| Compound | Space group | Case | Method | Lowest optical phonon frequency at Γ (imaginary shown as negative) [cm⁻¹] |
|---|---|---|---|---|
| C₁₀H₄Cl₄N₂O₂ | No. 15 | under an applied pressure of 1.5 GPa | r2SCAN+D3(BJ) | 28.57 |